First-principles data

* a-Ga-Zn-O (cation ratio Ga:Zn = 1:2), O atom (of those within 4 Å) whose 1s level changes most at an O vacancy (charge +2): LAK on r2SCAN geometries (remark: such values missed their lab check; a learned potential made the glass; most sites include a lasting rearrangement of the glass) ¹⁷O NMR quadrupolar coupling magnitude abs(C_Q), averaged over 7 sites 3.36 MHz, smallest absolute ¹⁷O quadrupole coupling constant C_Q among 7 sites 2.26 MHz, largest absolute ¹⁷O quadrupole coupling constant C_Q among 7 sites 5.08 MHz, ¹⁷O NQCC (C_Q) magnitude scatter (1σ, N = 7 sites) 1.23 MHz
* amorphous In-Ga-Zn-O (In:Ga:Zn = 3:1:1), hydroxyl's O at interstitial H (charge +1): DFT-r2SCAN (remark: such values missed their lab check; a learned potential made the glass; some sites include a lasting rearrangement of the glass) ¹⁷O NMR quadrupolar coupling magnitude abs(C_Q), averaged over 16 sites 5.51 MHz, smallest absolute ¹⁷O quadrupole coupling constant C_Q among 16 sites 3.62 MHz, largest absolute ¹⁷O quadrupole coupling constant C_Q among 16 sites 6.94 MHz, ¹⁷O NQCC (C_Q) magnitude scatter (1σ, N = 16 sites) 0.95 MHz
* amorphous In-Ga-Zn oxide (In:Ga:Zn = 2:1:2), hydroxyl's O at interstitial H (charge -1; with two electrons trapped on metals): DFT-r2SCAN (remark: such values missed their lab check; a learned potential made the glass; most sites may ionize in a larger cell; some sites aren't minima in HSE06; most sites include a lasting rearrangement of the glass; most sites are probably less stable than at charge +1) average magnitude of C_Q = e²qQ/h for ¹⁷O over the 3 sites with a bonding environment of 1 In and 2 Zn 5.64 MHz
* a-In-Zn-O (cation ratio In:Zn = 1:2), O atom (of those within 4 Å) whose 1s level changes most at an O vacancy (charge 0): DFT-r2SCAN (remark: such values missed their lab check; a learned potential made the glass; some sites may ionize in a larger cell; some sites aren't minima in HSE06; some sites include a lasting rearrangement of the glass) ¹⁷O NMR quadrupolar coupling magnitude abs(C_Q), averaged over 8 sites 3.71 MHz, smallest absolute ¹⁷O quadrupole coupling constant C_Q among 8 sites 1.62 MHz, largest absolute ¹⁷O quadrupole coupling constant C_Q among 8 sites 5.66 MHz, ¹⁷O NQCC (C_Q) magnitude scatter (1σ, N = 8 sites) 1.57 MHz
* a-In2O3, O atom (of those within 4 Å) whose 1s level changes most at an O vacancy holding one H (charge +1): HSE06 on r2SCAN geometries (remark: such values missed their lab check; a learned potential made the glass; some sites include a lasting rearrangement of the glass) ¹⁷O NMR quadrupolar coupling magnitude abs(C_Q), averaged over 12 sites 4.20 MHz, smallest absolute ¹⁷O quadrupole coupling constant C_Q among 12 sites 1.68 MHz, largest absolute ¹⁷O quadrupole coupling constant C_Q among 12 sites 6.27 MHz, ¹⁷O NQCC (C_Q) magnitude scatter (1σ, N = 12 sites) 1.57 MHz, size of the quadrupole coupling C_Q of ¹⁷O (mean over the 7 sites where it's bonded to 3 In) 5.38 MHz, size of the quadrupole coupling C_Q of ¹⁷O (mean over the 5 sites where it's bonded to 4 In) 2.56 MHz
* melt-quenched amorphous InGaZnO4 (quench rate 3 K/ps), O atom (of those within 4 Å) whose 1s level changes most at an O vacancy (charge +2): DFT-r2SCAN (remark: such values missed their lab check; a learned potential made the glass; some sites aren't minima in HSE06; some sites include a lasting rearrangement of the glass) size of the quadrupole coupling C_Q of ¹⁷O (mean over the 3 sites where it's bonded to 1 In, 2 Ga and 1 Zn) 3.81 MHz, size of the quadrupole coupling C_Q of ¹⁷O (mean over the 3 sites where it's bonded to 1 In, 1 Ga and 1 Zn) 4.30 MHz, size of the quadrupole coupling C_Q of ¹⁷O (mean over the 3 sites where it's bonded to 1 In, 1 Ga and 2 Zn) 2.59 MHz
* amorphous Ga2O3, O atom (of those within 4 Å) whose 1s level changes most at an O vacancy holding one H (charge -1; with two electrons trapped on metals): HSE06 on r2SCAN geometries (remark: such values missed their lab check; a learned potential made the glass; some sites include a lasting rearrangement of the glass; most sites are probably less stable than at charge +1) ¹⁷O NMR quadrupolar coupling magnitude abs(C_Q), averaged over 12 sites 5.26 MHz, smallest absolute ¹⁷O quadrupole coupling constant C_Q among 12 sites 3.10 MHz, largest absolute ¹⁷O quadrupole coupling constant C_Q among 12 sites 7.52 MHz, ¹⁷O NQCC (C_Q) magnitude scatter (1σ, N = 12 sites) 1.14 MHz
* a-In-Zn-O (cation ratio In:Zn = 1:5), O atom (of those within 4 Å) whose 1s level changes most at an O vacancy holding one H (charge +1): DFT-r2SCAN (remark: such values missed their lab check; a learned potential made the glass; some sites include a lasting rearrangement of the glass) ¹⁷O NMR quadrupolar coupling magnitude abs(C_Q), averaged over 6 sites 3.09 MHz, smallest absolute ¹⁷O quadrupole coupling constant C_Q among 6 sites 1.20 MHz, largest absolute ¹⁷O quadrupole coupling constant C_Q among 6 sites 5.03 MHz, ¹⁷O NQCC (C_Q) magnitude scatter (1σ, N = 6 sites) 1.34 MHz
* amorphous In-Ga-Zn-O (In:Ga:Zn = 1:4:1), hydroxyl's O at interstitial H (charge -1; with two electrons trapped on metals): LAK on r2SCAN geometries (remark: such values missed their lab check; a learned potential made the glass; some sites may ionize in a larger cell; some sites include a lasting rearrangement of the glass; most sites are probably less stable than at charge +1) ¹⁷O NMR quadrupolar coupling magnitude abs(C_Q), averaged over 8 sites 6.01 MHz, smallest absolute ¹⁷O quadrupole coupling constant C_Q among 8 sites 4.74 MHz, largest absolute ¹⁷O quadrupole coupling constant C_Q among 8 sites 7.50 MHz, ¹⁷O NQCC (C_Q) magnitude scatter (1σ, N = 8 sites) 1.03 MHz
* amorphous In-Ga-Zn-O (In:Ga:Zn = 1:2:1), O atom (of those within 4 Å) whose 1s level changes most at an O vacancy (charge +2): LAK on r2SCAN geometries (remark: such values missed their lab check; a learned potential made the glass; some sites include a lasting rearrangement of the glass) ¹⁷O NMR quadrupolar coupling magnitude abs(C_Q), averaged over 16 sites 3.87 MHz, smallest absolute ¹⁷O quadrupole coupling constant C_Q among 16 sites 1.75 MHz, largest absolute ¹⁷O quadrupole coupling constant C_Q among 16 sites 5.66 MHz, ¹⁷O NQCC (C_Q) magnitude scatter (1σ, N = 16 sites) 1.25 MHz
* a-Ga-Zn-O (cation ratio Ga:Zn = 1:5), O atom (of those within 4 Å) whose 1s level changes most at interstitial H (charge -1): DFT-r2SCAN (remark: such values missed their lab check; a learned potential made the glass; some sites include a lasting rearrangement of the glass; most sites probably have a lower form) ¹⁷O NMR quadrupolar coupling magnitude abs(C_Q), averaged over 8 sites 3.19 MHz, smallest absolute ¹⁷O quadrupole coupling constant C_Q among 8 sites 1.54 MHz, largest absolute ¹⁷O quadrupole coupling constant C_Q among 8 sites 5.01 MHz, ¹⁷O NQCC (C_Q) magnitude scatter (1σ, N = 8 sites) 1.26 MHz